Compound  Case  Theory  Remark  Result
reaction Ru(dmbd)(CO)3* + O* → Ru(CH3C(CH2)C(CH2)CH2)(CO)3* + OH* on Ru(10-15)  dmbd: 2,3-dimethylbutadiene  r2SCAN+rVV10//rev-vdW-DF2  this method puts whole depositions too far uphill  energy change of the surface reaction, each species adsorbed on its own 0.16 eV
the reaction AlH(CH3)2* → Al(CH3)2* + H* on Al/Ni-terminated NiAl(110) precovered with 5.3 CH3 per nm²  0.94 nm² cell  r2SCAN+rVV10//rev-vdW-DF2  this method puts whole depositions too far uphill  energy change of the surface reaction, each species adsorbed on its own -0.05 eV
hydroxylated monoclinic ZrO2(-111), with 4.5 bridging OH per nm²  reaction O-H* + Si2Cl6 → O-Si(SiCl3)Cl2* + HCl (first ligand exchange; SiCl3 = trichlorosilyl), 1.33 nm² cell  r2SCAN+rVV10  not checked against measurements  net energy change from isolated reactants to isolated products -1.31 eV; final-state energy with the by-product desorbed, referenced to the isolated reactants (best site found) -1.46 eV
the reaction NH3* → NH2* + H* on Mo(321) precovered with 1.2 C6H6 per nm²  1.67 nm² cell  optB88-vdW//rev-vdW-DF2  not checked against measurements  energy change of the surface reaction, each species adsorbed on its own -1.42 eV
Ir(PF3)(ads) → Ir(ads) + PF3(ads) on IrSi(011) (b < a < c), Si termination, Si precoverage 16.5 nm⁻²  surface cell area 1.57 nm²  optB88-vdW//rev-vdW-DF2  this method puts whole depositions too far uphill; the surface itself rearranges; the layer rearranges into a higher form than its reference, and a lower one may exist  energy change of the surface reaction, each species adsorbed on its own 0.72 eV
the reaction BH3* → BH2* + H* on Rh(111) precovered with 1.9 acac per nm²  1.57 nm² cell, acac: acetylacetonate  optB88-vdW//rev-vdW-DF2  not checked against measurements  energy change of the surface reaction, each species adsorbed on its own -0.06 eV
(111) face of silicon with all top-layer atoms singly terminated by CH3  etch step (*Si)3Si(CH3) + HF(g) + H2O(g) → (*Si)2SiF(CH3) + *SiH + H2O(g) (HF breaking the Si-Si back bond, with H2O as the proton's relay), 1.15 nm² surface cell  rev-vdW-DF2//r2SCAN+rVV10  not checked against measurements  ΔE on going from isolated reactants to isolated products at the preferred site among those tested 0.05 eV
clean r-SnO2(110)  reaction Hf(NMe2)4 → Hf(NMe2)3* + NMe2* (dissociative adsorption), 1.29 nm² surface cell  rev-vdW-DF2//r2SCAN+rVV10  not checked against measurements; charge probably enters the slab's conduction band, so it's sensitive to the k-mesh and method; sensitive to the slab's thickness  reaction energy for the lowest-energy site found, from separated reactants to product -4.64 eV
the reaction CCHCHC(C)C* → CCHCHCC* + C* on Ir(211) precovered with 3.7 O per nm²  1.09 nm² cell  r2SCAN+rVV10//rev-vdW-DF2  not checked against measurements  energy change of the surface reaction, each species adsorbed on its own -0.11 eV
reaction Ni(CH3N(CH3)CH2C(CH3)O)(dmap)* → Ni(dmap)* + CH3N(CH3)CH2C(CH3)O* on Al-terminated Ni2Al3(10-11)  dmap: 1-dimethylamino-2-propoxide  RPBE//rev-vdW-DF2  this method puts whole depositions too far uphill; a bond is so stretched that an adsorbate may be little more than its pieces  energy change of the surface reaction, each species adsorbed on its own -1.60 eV
reaction Zr(CH3)(Cp)* → Zr(Cp)* + CH3* on Al-terminated D023-ZrAl3(110)  -  RPBE//rev-vdW-DF2  this method puts whole depositions too far uphill  energy change of the surface reaction, each species adsorbed on its own -0.31 eV
reaction Al(iPr-amd)(C2H5)2* → Al(iPr-amd)(C2H5)* + C2H5* on Al/Cu-terminated θ-CuAl2(101)  iPr-amd: N,N'-diisopropylacetamidinate  optB88-vdW//rev-vdW-DF2  this method puts whole depositions too far uphill  energy change of the surface reaction, each species adsorbed on its own -0.46 eV
reaction Mo((CH3)3CN)2(HN(CH3)2)(NH)* → Mo((CH3)3CN)2(NH)* + HN(CH3)2* on Mo/N-terminated β-Mo2N(001)  -  RPBE//rev-vdW-DF2  this method puts whole depositions too far uphill  energy change of the surface reaction, each species adsorbed on its own -0.95 eV
elementary step Si3H8* → SiH3SiH2SiH2* + H* on the Ni/Si-terminated NiSi(111) surface precovered by 0.6 iPr-dad nm⁻²  1.54 nm² cell, iPr-dad: 1,4-diisopropyl-1,4-diazabutadiene  optB88-vdW//rev-vdW-DF2  not checked against measurements; an adsorbed state may be short-lived  energy change of the surface reaction, each species adsorbed on its own -1.15 eV
(-111) surface of monoclinic HfO2, hydroxylated with 2.3 terminal and 2.3 bridging OH per nm²  reaction OH* + H2O2 → OOH* + H2O (surface group's replacement), 1.31 nm² supercell  HSE06-D3(BJ)//r2SCAN+rVV10  not checked against measurements; the reference surface relaxed to a lower form; the surface rearranged as it relaxed  net energy change from isolated reactants to isolated products -0.13 eV; final-state energy with the by-product desorbed, referenced to the isolated reactants (best site found) -0.30 eV; ΔE (separated reactants → adsorbed products, before desorption) -1.20 eV; ΔE for desorption of the volatile product 1.07 eV
clean AlAs(001) in its c(4×4)-β reconstruction  reaction Si2H6(g) → SiH3* + SiH3* (dissociative adsorption) at the two atoms of one dimer (bare As and bare As), dimer at the middle position of its block, surface cell of 1.28 nm²  rev-vdW-DF2//r2SCAN+rVV10  not checked against measurements; other bonds change too  reaction energy ΔE (separated reactants → product) 0.56 eV
otherwise clean (10-10)-oriented GaN surface  reaction H* + H* → H2(g) (recombinative desorption) at two bonded surface atoms (B-H and N-H), 1.32 nm² surface cell  HSE06-D3(BJ)//r2SCAN+rVV10  not checked against measurements  reaction energy to the separated products 0.90 eV; reaction energy to the adsorbed products, before desorption 0.79 eV; energy cost of desorbing the gaseous product from the surface 0.11 eV
W(110) with 3.5 Br per nm² on its terrace  etch step *WBr4 + *Br → WBr5(g) (the W is an adatom, and takes Br from the terrace), 1.13 nm² cell  r2SCAN+rVV10  not checked against measurements; other bonds change too; the open-shell product is less sure  reaction energy to the separated products 7.24 eV; desorption energy of the gaseous reaction product 6.45 eV
clean GaAs(001)-c(4×4)β  reaction AsH2C(CH3)3(g) → AsHC(CH3)3* + H* (dissociative adsorption) at the two atoms of one dimer (bare As and bare As), the dimer is the middle one of its block, 1.28 nm² cell  r2SCAN+rVV10  not checked against measurements; other bonds change too  reaction energy from separated reactants to product 0.40 eV
the reaction AlH(CH3)2* → AlH(CH3)* + CH3* on Al-terminated RuAl(100) precovered with 2.5 (EtCp) per nm²  1.61 nm² cell  optB88-vdW//rev-vdW-DF2  this method puts whole depositions too far uphill; the layer rearranges into a higher form than its reference, and a lower one may exist; the search may have missed a lower arrangement of the layer  energy change of the surface reaction, each species adsorbed on its own 0.21 eV
MgO (100) surface, no adsorbates  ligand transfer O* + PF5 → O-PF4* + F*, which hands F to a top Mg atom (originally bonded to 5 O), 1.41 nm² surface cell  ωB97M-V//r2SCAN+rVV10  not checked against measurements; includes a rearrangement of the surface  reaction energy relative to the separated reactants -0.57 eV
reaction CN* → C* + N* on Al/Co-terminated CoAl(110) precovered with 4.4 N per nm²  surface cell area 0.91 nm²  rev-vdW-DF2  not checked against measurements; the program warned about an electronic state; the layer rearranges into a higher form than its reference, and a lower one may exist  energy change of the surface reaction, each species adsorbed on its own 0.98 eV
amorphous SiO_x (x = 1.75) in a supercell of composition Si40O70  reaction Si-O + HBr → Si-Br + H-O of one molecule with one Si-O bond, one site chosen for a low TS energy: bond length 1.63 Å, Si under attack bound to 3 O and 1 Si, departing O bound to 2 Si, ∠Si–O–Si = 129°  PBE0-D3(BJ) on r2SCAN+rVV10 geometries  the same calculation in r2SCAN+rVV10 missed its lab check on reaction energies; the glass is a bond-switching model  net reaction energy E_rxn (reference: molecule in vacuum and empty glass matrix, negative values favorable) 0.03 eV
a-Si:H (10% H, H12Si108 cell)  reaction Si-Si + CH3OH → Si-OCH3 + H-Si of one molecule with one Si-Si bond, single site chosen for low TS energy: bond length 2.47 Å, attacked Si bound to 4 Si, leaving Si bound to 4 Si at 102°, 104° and 135° to the reacting bond  PBE0-D3(BJ) on r2SCAN+rVV10 geometries  the same calculation in r2SCAN+rVV10 missed its lab check on reaction energies; a learned potential made the glass; some cells of the glass have a lower form  net reaction energy E_rxn (reference: molecule in vacuum and empty glass matrix, negative values favorable) -0.44 eV